DFT results

Ba₂Au₃Pb₄As [No. 115] / vdW-DF-cx (remark: doubtful) / density of states within about 0.2 eV of the Fermi level: 0.481 states/eV per atom
ThCr2Si2-type BaPd₂As₂, at 3 gigapascals / OFR2 / density of states within about 0.2 eV of the Fermi level: 0.429 states/eV per atom
neptunium (Np) [No. 129] / LDA (VWN) / density of states within about 0.2 eV of the Fermi level: 2.091 states/eV per atom / mean Fermi velocity: 2.208 10⁵ m/s
Ba₂Pt₃HgSn₄ [No. 115] / DFT-HSE06 (remark: doubtful) / density of states within about 0.2 eV of the Fermi level: 0.351 states/eV per atom
ScNiBi₂ [No. 129], in the GdNiBi₂ lattice / PBEsol+SOC / density of states within about 0.2 eV of the Fermi level: 0.654 states/eV per atom
SbInPAs [R3m], at 2 GPa / r²SCAN+rVV10 / density of states within about 0.2 eV of the Fermi level: 0.173 states/eV per atom / mean Fermi velocity: 5.298 10⁵ m/s
Ag₂AuCu₅ [No. 38], at 5 gigapascals / DFT-PBEsol / density of states within about 0.2 eV of the Fermi level: 0.278 states/eV per atom
Ru₂PtPdNi₄ [No. 25] / WC / density of states within about 0.2 eV of the Fermi level: 1.721 states/eV per atom
NbWMoS₆ [No. 156], +3% [112̄0] uniaxial strain / r²SCAN+D3(BJ) / density of states within about 0.2 eV of the Fermi level: 0.293 states/eV per atom / energy relative to the unstrained cell: 9.473 meV/atom / uniaxial stress, positive in tension: 5.383 GPa
VRhAuZn [No. 119], in the TaRhAuZn lattice / DFT-PBEsol / density of states within about 0.2 eV of the Fermi level: 0.894 states/eV per atom / mean Fermi velocity: 2.143 10⁵ m/s / spin polarisation near the Fermi level: 68.87 % / largest spin moment on one atom: 1.202 μB
Cu6Sn [R-3m], +2.25% biaxial strain in the (10-10) plane, other dimensions held / DFT-PBEsol / density of states within about 0.2 eV of the Fermi level: 0.306 states/eV per atom / energy relative to the unstrained cell: 11.81 meV/atom / mean in-plane stress, positive in tension: 6.095 GPa
CoSc2O [R-3m], -2% uniaxial strain along [0001] / DFT-r2SCAN / density of states within about 0.2 eV of the Fermi level: 0.675 states/eV per atom / mean Fermi velocity: 3.123 10⁵ m/s / energy relative to the unstrained cell: 3.327 meV/atom / uniaxial stress, positive in tension: -4.266 GPa
Fe6Co2MnNi [P4mm] / DFT-r2SCAN / density of states within about 0.2 eV of the Fermi level: 0.468 states/eV per atom / spin polarisation near the Fermi level: -42.15 % / largest spin moment on one atom: 3.112 μB
CsNaLaRuO₆ [No. 216] / DFT-r2SCAN / density of states within about 0.2 eV of the Fermi level: 0.543 states/eV per atom
Nb₂TaV₂Al [No. 12], under +3% shear between [001] and [010] / DFT-r2SCAN / density of states within about 0.2 eV of the Fermi level: 0.921 states/eV per atom / energy relative to the unstrained cell: 3.207 meV/atom / shear stress: 2.126 GPa
MoPt2 [Immm], at 4 GPa / DFT-PBEsol / density of states within about 0.2 eV of the Fermi level: 0.591 states/eV per atom / mean Fermi velocity: 5.495 10⁵ m/s
YB6 [Pm-3m], +2% biaxial strain in the (110) plane, other dimensions held / DFT-PBEsol / density of states within about 0.2 eV of the Fermi level: 0.126 states/eV per atom / energy relative to the unstrained cell: 9.327 meV/atom / mean in-plane stress, positive in tension: 7.513 GPa
BaRh₂Sn [No. 194] / DFT-PBEsol / density of states within about 0.2 eV of the Fermi level: 0.674 states/eV per atom
TiNi₄Al₅ [No. 123], biaxially strained by -1% in the (001) plane / DFT-r2SCAN / density of states within about 0.2 eV of the Fermi level: 0.471 states/eV per atom / energy relative to the unstrained cell: 2.058 meV/atom / mean in-plane stress, positive in tension: -2.354 GPa
Ca2Ir2Pb [Immm], on the lattice of Ca2Ir2Al / OFR2 / density of states within about 0.2 eV of the Fermi level: 0.430 states/eV per atom
YbNiIn₂ [No. 63], -2% [010] uniaxial strain / HSE12s / density of states within about 0.2 eV of the Fermi level: 0.320 states/eV per atom
CaLaGeSn [No. 38] / DFT (LDA) / density of states within about 0.2 eV of the Fermi level: 0.619 states/eV per atom / mean Fermi velocity: 3.263 10⁵ m/s
MoTlF6 [R-3] / MS-B86bl / density of states within about 0.2 eV of the Fermi level: 0.704 states/eV per atom / spin polarisation near the Fermi level: 100 % / largest spin moment on one atom: 0.870 μB
Ta₂Cr [No. 139] / HSE12 / density of states within about 0.2 eV of the Fermi level: 0.702 states/eV per atom / mean Fermi velocity: 4.591 10⁵ m/s / shear modulus (Hill average): 49.55 GPa / Young's modulus (Hill average): 138.1 GPa / elastic constant C11: 412.9 GPa / elastic constant C12: 119.3 GPa